DFT results

Compound, Theory, Remark, Oxygen coverage θ_O [ML]
oxygen on the Ru(0001)-supported Pt monolayer following 30 L O2 exposure at 400 K, kinetic Monte Carlo on PET-MAD (a learned potential), -, 0.41
"oxygen on a monolayer of Pd on Ru(0001), after 100 L of O2 at 300 K", kinetic Monte Carlo on the mean of r²SCAN and BEEF-vdW, -, 0.00
O/Co(0001) system after a total O2 exposure of 3 L at T = 350 K, kinetic Monte Carlo on the mean of r²SCAN and BEEF-vdW, a bulk oxide is more stable, 0.27
"oxygen on Nb(110), after 3 L of O2 at 350 K", kinetic Monte Carlo on the mean of r²SCAN and BEEF-vdW, -, 0.31